formula & space group & system & theory & result \\
\hline
orthorhombic Ti$_{2}$N$_{2}$O & Cmc2$_{1}$ & - & GGA-PBEsol & isotropic shear modulus μ (Hill approximation) 28.02 GPa; Hill Young's modulus E$_{H}$ 77.09 GPa; ν$_{VRH}$ 0.376; longitudinal wave speed c$_{L}$ in a polycrystal 7.014 km/s; speed of sound (shear waves, polycrystal) 3.131 km/s \\
orthorhombic SnCu$_{3}$Ni$_{3}$Li & Amm2 & - & SevenNet-0 (machine-learned potential) & isotropic shear modulus μ (Hill approximation) 37.50 GPa; Hill Young's modulus E$_{H}$ 102.8 GPa; ν$_{VRH}$ 0.371; longitudinal wave speed c$_{L}$ in a polycrystal 4.728 km/s; speed of sound (shear waves, polycrystal) 2.141 km/s; θ$_{D}$ from the mean sound velocity 309.8 K \\
cubic PtTiSi & F-43m & - & GGA-PBEsol & isotropic shear modulus μ (Hill approximation) 72.93 GPa; Hill Young's modulus E$_{H}$ 192.6 GPa; single-crystal elastic constant C11 246.9 GPa; single-crystal elastic constant C12 144.2 GPa; single-crystal elastic constant C44 92.29 GPa \\
RuP2 & Pnnm & on the lattice of RuAs2 & GGA-PBE & isotropic shear modulus μ (Hill approximation) 96.98 GPa; Hill Young's modulus E$_{H}$ 205.7 GPa; ν$_{VRH}$ 0.060; longitudinal wave speed c$_{L}$ in a polycrystal 6.292 km/s; speed of sound (shear waves, polycrystal) 4.304 km/s \\
hexagonal WV$_{2}$P$_{3}$ & P-62c & - & PET-OMAD-S (machine-learned potential) & isotropic shear modulus μ (Hill approximation) 131.9 GPa; Hill Young's modulus E$_{H}$ 324.5 GPa; single-crystal elastic constant C11 291.7 GPa; single-crystal elastic constant C12 106.0 GPa; single-crystal elastic constant C13 156.9 GPa; single-crystal elastic constant C33 441.0 GPa \\
tetragonal InLiCs$_{2}$Cl$_{6}$ & P4/mmm & - & GGA-PBEsol & isotropic shear modulus μ (Hill approximation) 13.32 GPa; Hill Young's modulus E$_{H}$ 32.88 GPa; single-crystal elastic constant C11 56.47 GPa; single-crystal elastic constant C12 14.52 GPa; single-crystal elastic constant C13 10.19 GPa \\
cubic Au$_{2}$RbCs & Fm-3m & - & rev-vdW-DF2 & isotropic shear modulus μ (Hill approximation) 8.35 GPa; Hill Young's modulus E$_{H}$ 21.09 GPa; single-crystal elastic constant C11 23.34 GPa; single-crystal elastic constant C12 10.56 GPa; single-crystal elastic constant C44 9.99 GPa \\
trigonal IrPdRuSi$_{6}$ & P3m1 & - & MACE-MPA-0 (machine-learned potential) & isotropic shear modulus μ (Hill approximation) 18.27 GPa; Hill Young's modulus E$_{H}$ 52.84 GPa; single-crystal elastic constant C11 203.1 GPa; single-crystal elastic constant C12 156.0 GPa; single-crystal elastic constant C13 140.4 GPa; single-crystal elastic constant C33 198.8 GPa \\
orthorhombic Sn$_{2}$GeSi & Pmm2 & - & PET-MAD-S 1.6 (machine-learned potential) & isotropic shear modulus μ (Hill approximation) 28.54 GPa; Hill Young's modulus E$_{H}$ 72.69 GPa; ν$_{VRH}$ 0.273; hardness (Vickers, empirical estimate) 4.310 GPa; longitudinal wave speed c$_{L}$ in a polycrystal 4.272 km/s; speed of sound (shear waves, polycrystal) 2.386 km/s \\
hexagonal Ta$_{3}$Al$_{3}$N$_{8}$ & P-6 & - & SevenNet-l3i5 (machine-learned potential) & isotropic shear modulus μ (Hill approximation) 34.35 GPa; Hill Young's modulus E$_{H}$ 94.68 GPa; single-crystal elastic constant C11 159.6 GPa; single-crystal elastic constant C12 112.0 GPa; single-crystal elastic constant C13 98.20 GPa; single-crystal elastic constant C33 244.5 GPa \\
hexagonal Ag$_{3}$Au$_{3}$Sb$_{2}$ & P-6m2 & - & PET-OMat-S (machine-learned potential) & isotropic shear modulus μ (Hill approximation) 5.84 GPa; Hill Young's modulus E$_{H}$ 17.14 GPa; single-crystal elastic constant C11 84.35 GPa; single-crystal elastic constant C12 82.61 GPa; single-crystal elastic constant C13 85.19 GPa; single-crystal elastic constant C33 123.5 GPa \\
CuAu-ordered Ga$_{2}$PAs & P-4m2 & - & GFN1-xTB (tight binding) & isotropic shear modulus μ (Hill approximation) 33.88 GPa; Hill Young's modulus E$_{H}$ 86.18 GPa; single-crystal elastic constant C11 114.3 GPa; single-crystal elastic constant C12 28.44 GPa; single-crystal elastic constant C13 46.59 GPa; single-crystal elastic constant C33 95.18 GPa \\